First-principles data

We ran r2SCAN+D4 on the (20-1) surface of YSiCl5 (C2/m) and found that its E_surf is 0.15 J m-2. We ran r2SCAN+rVV10 on a (2-1-11) slab of TaTi2AgS6 (P-31m, trigonal) and found that its E_surf is 0.60 J m-2. When a (10-13) slab of GaNi5Sb3 (P-6m2, hexagonal) (treated as non-magnetic) is calculated with r²SCAN, the E_surf is 1.28 J m-2. We ran GGA-PBE on a (001) slab of beta-ZrSi (Cmcm, orthorhombic) and found that its E_surf is 1.79 J m-2. When a (111) slab of Cu2ScLa (P4/mmm, tetragonal) is calculated with r²SCAN, the E_surf is 1.16 J m-2. When a (110) slab of Pb5Pd8Na3 (Pm-3m, cubic) is calculated with r2SCAN+rVV10, the E_surf is 0.70 J m-2. We ran r2SCAN+rVV10 on a (110) slab of BiSnAsTe (F-43m, cubic) and found that its E_surf is 0.50 J m-2. When a (001) slab of ThNTe (I4/mmm, tetragonal) is calculated with r2SCAN+rVV10, the E_surf is 0.76 J m-2. When a (10-10) slab of TaCsSe3 (P6_3/mmc, hexagonal) is calculated with GGA-PBE, the E_surf is 0.09 J m-2. We ran r²SCAN on a (111) slab of RhYSb (F-43m, cubic) and found that its E_surf is 1.18 J m-2. When the (001) surface of BaYGa2 (Pmmn) is calculated with GGA-PBE, the E_surf is 0.17 J m-2. We ran GGA-PBE on a (103) slab of SnLa3 (I4/mmm, tetragonal) (remark: perhaps lowered by a distortion) and found that its E_surf is 0.81 J m-2. We ran r²SCAN on the (310) surface of MgGa (I41/a) and found that its E_surf is 0.71 J m-2. When a (10-11) slab of Cd3Na2Cl8 (R-3m, rhombohedral) is calculated with r2SCAN+rVV10, the E_surf is 0.32 J m-2. We ran r²SCAN on a (111) slab of RhOs2LaB2 (Cmmm, orthorhombic) and found that its E_surf is 2.06 J m-2. We ran r²SCAN on the (10-12) surface of Hf2CoCuGe2 (P3m1) (no spin) and found that its E_surf is 1.99 J m-2.